silicon (100)-(2×1) with a single hydrogen on each dimer atom, after 5.1 H per nm² are replaced by iodine, removal of one surface atom as SiI4(g), 1.18 nm^2 surface supercell by HSE06//r²SCAN+rVV10 (remark: not checked against measurements; an upper bound) -> ΔE_rem (minimum over sites found, any ligands supplied by the surface) 6.16 eV
HBr/a-HfO2 (coverage 5.0 nm⁻², clean starting surface), removal of one surface atom as H2O(g), 1.20 nm^2 surface supercell by rev-vdW-DF2//r²SCAN+rVV10 (remark: not checked against measurements; a rebuilt layer, which a real surface needn't reach; an upper bound; one patch of a glass that a learned potential made) -> ΔE_rem (minimum over sites found, any ligands supplied by the surface) 1.05 eV